First-principles data

[r2SCAN] orthorhombic PtSi, Ni_Pt center, substituted fraction x = 1/16: mean density of states in a window of roughly ±0.4 eV centred on EF = 0.237 states/eV per atom
[PBEsol] Hf5C2N3 (C2/m, monoclinic): mean density of states in a window of roughly ±0.4 eV centred on EF = 0.228 states/eV per atom
[rev-vdW-DF2] SnNbS3Se (P3m1, trigonal): mean density of states in a window of roughly ±0.4 eV centred on EF = 0.400 states/eV per atom
[SCAN] CuSe2 (Pa-3, cubic), S_Se center, 12.5% S doping: mean density of states in a window of roughly ±0.4 eV centred on EF = 0.558 states/eV per atom
[PBEsol] Sn6Nb6Y (P6/mmm, hexagonal): mean density of states in a window of roughly ±0.4 eV centred on EF = 0.437 states/eV per atom
[r2SCAN] Hf4CN3 (Cmmm): mean density of states in a window of roughly ±0.4 eV centred on EF = 0.241 states/eV per atom
[PBEsol] NbTiCN (R3m, rhombohedral), neutral N_i center, supercell of 28 atoms: mean density of states in a window of roughly ±0.4 eV centred on EF = 0.324 states/eV per atom
[PBE] C54 TiSi2 (Fddd, orthorhombic), Mo_Ti center, substituted fraction x = 1/12: mean density of states in a window of roughly ±0.4 eV centred on EF = 0.335 states/eV per atom
[PBE] η2-CuAl, Zn_Cu center (site 3 of 3), substituted fraction x = 1/15: mean density of states in a window of roughly ±0.4 eV centred on EF = 0.203 states/eV per atom
[LAK] SnGeSiC (Pmn21, orthorhombic): mean density of states in a window of roughly ±0.4 eV centred on EF = 0.259 states/eV per atom
[PBEsol] Ti3CrN4 (P4/mmm): mean density of states in a window of roughly ±0.4 eV centred on EF = 0.438 states/eV per atom, largest on-site spin moment = 2.056 μB
[WC] In6PAs3Sb2 (P3m1, trigonal), neutral As_i center, supercell of 36 atoms: mean density of states in a window of roughly ±0.4 eV centred on EF = 0.427 states/eV per atom
[PBE] Al6NbTa (C2/m, monoclinic), neutral Nb_Al center (next to 8 Al, 1 Nb and 3 Ta), supercell of 24 atoms: mean density of states in a window of roughly ±0.4 eV centred on EF = 0.328 states/eV per atom
[rev-vdW-DF2] Re4Sn4AsS15 (P3m1, trigonal): mean density of states in a window of roughly ±0.4 eV centred on EF = 0.325 states/eV per atom
[r2SCAN] NbAl4HfC6 (C2/m, monoclinic): mean density of states in a window of roughly ±0.4 eV centred on EF = 0.476 states/eV per atom
[PBE] CuSrSb (P63/mmc, hexagonal), Ge_Sb center, substituted fraction x = 1/8: mean density of states in a window of roughly ±0.4 eV centred on EF = 0.148 states/eV per atom
[PBE] rock salt HfN, C_N center, substituted fraction x = 1/27: mean density of states in a window of roughly ±0.4 eV centred on EF = 0.273 states/eV per atom
[LDA] Sc2Sr2CAs2 (P-6m2, hexagonal), P_C center, substituted fraction x = 1/4: mean density of states in a window of roughly ±0.4 eV centred on EF = 0.369 states/eV per atom
[PBEsol] Ru3IrO8 (C2/m), neutral Ru vacancy (site 2 of 2), 24-atom cell: mean density of states in a window of roughly ±0.4 eV centred on EF = 0.624 states/eV per atom
[PBE] Pd2SrAs2 (I4/mmm, tetragonal): mean density of states in a window of roughly ±0.4 eV centred on EF = 0.452 states/eV per atom
[PBEsol] Cr2SrBaO6 (Fm-3m, cubic), W_Cr center, substituted fraction x = 1/8 (remark: doubtful): mean density of states in a window of roughly ±0.4 eV centred on EF = 0.422 states/eV per atom, spin polarization near the Fermi level = 13.96 %
[LDA] ZrTe2 (P-3m1), neutral H interstitial, 27-atom cell: mean density of states in a window of roughly ±0.4 eV centred on EF = 0.359 states/eV per atom
[PBEsol] CoTiSi (Pnma, orthorhombic): mean density of states in a window of roughly ±0.4 eV centred on EF = 0.766 states/eV per atom
[r2SCAN] Al3CuNi (P3m1, trigonal), Pd_Ni center (site 3 of 3), substituted fraction x = 1/9: mean density of states in a window of roughly ±0.4 eV centred on EF = 0.187 states/eV per atom
[PBEsol] NbTa4N5 (P-6m2, hexagonal), Mo_Nb center, substituted fraction x = 1/4: mean density of states in a window of roughly ±0.4 eV centred on EF = 0.073 states/eV per atom
[PBE+D3(BJ)] VTaSe4 (P-6m2), Sb substituting for Se (next to 3 V), under -0.8% of biaxial strain in the (0001) plane, 6.25% Sb: mean density of states in a window of roughly ±0.4 eV centred on EF = 0.620 states/eV per atom, spin polarization near the Fermi level = -8.22 %, cell spin magnetic moment = 3.467 μB, largest on-site spin moment = 0.857 μB
[optB88-vdW] NbSiC2 (P-4m2), N substituting for C, 1 in 16: mean density of states in a window of roughly ±0.4 eV centred on EF = 0.502 states/eV per atom
[PBEsol] Te3Se (Im-3m, cubic): mean density of states in a window of roughly ±0.4 eV centred on EF = 0.581 states/eV per atom
[PBE] MoCrN2 (P3m1, trigonal): mean density of states in a window of roughly ±0.4 eV centred on EF = 0.552 states/eV per atom
[PBE] IrMn3 (P63/mmc, hexagonal) (remark: doubtful: the run may have ended in a false, metastable or unconverged electronic or spin state): mean density of states in a window of roughly ±0.4 eV centred on EF = 1.079 states/eV per atom
[PBE] TaScC2 (R-3m, rhombohedral), N_C center, substituted fraction x = 1/14: mean density of states in a window of roughly ±0.4 eV centred on EF = 0.148 states/eV per atom
[PBE] Co3Ni2Si10 (P-1), Au substituting for Ni, 1 in 4: mean density of states in a window of roughly ±0.4 eV centred on EF = 0.215 states/eV per atom